Simulation summary

Crystal & Space group & System & Functional & Result & experimental value \\
\hline
Ni5Pt4Fe2Mn & Pmm2 & - & PBEsol & a-axis lattice constant 3.664 Å; b lattice parameter 3.684 Å; cell parameter along the c axis 11.05 Å; density ρ 13.81 g/cm3; mean nearest-neighbor separation 2.536 Å; shortest Ni–neighbor distance in the first coordination shell 2.437 Å & - \\
polar orthorhombic HfO2 & Pca2_1 & +1% uniaxial deformation along [100] & PBEsol & a-axis lattice constant 5.257 Å; b lattice parameter 4.982 Å; cell parameter along the c axis 5.011 Å; density ρ 10.65 g/cm3; mean nearest-neighbor separation 2.053 Å; shortest Hf–neighbor distance in the first coordination shell 2.025 Å & unstrained HfO2 (tetragonal, P42/nmc): density 10 g/cm³ \\
β-Ga2O3 & - & (100) in-plane biaxial strain of +1% & PBEsol & a-axis lattice constant 12.15 Å; b lattice parameter 3.081 Å; cell parameter along the c axis 5.872 Å; density ρ 5.841 g/cm3; mean nearest-neighbor separation 1.870 Å; shortest Ga–neighbor distance in the first coordination shell 1.844 Å & Ga2O3 (C2/m): a = 4.982, c = 13.433 Å (298 K, on the paper's own axes); unstrained Ga2O3 (beta, C2/m): density 5.88 g/cm³ \\
ordered InSe0.75S0.25 & P3m1 & - & PBE+D3(BJ) & a-axis lattice constant 3.987 Å; cell parameter along the c axis 16.42 Å; density ρ 5.351 g/cm3; mean nearest-neighbor separation 2.624 Å; shortest S–neighbor distance in the first coordination shell 2.558 Å; maximum distance from S to its first-shell neighbors 2.558 Å & - \\